Q: What does TASK give for interstitial H near SiO2-covered polar faces of GaN (3.4 Å inside the amorphous SiO2 from interface 2, where it meets the N face (000-1) of GaN, charge +1 geometry bonded to 1 O, charge -1 geometry bonded to 1 Ga) (remark: one site in one model; shallow levels aren't counted; includes a wider rearrangement of the stack)?
A: The lowest-energy charge state with the Fermi level at the GaN valence band edge is 1 e and the equilibrium charge state with EF at the conduction band edge of GaN is -1 e.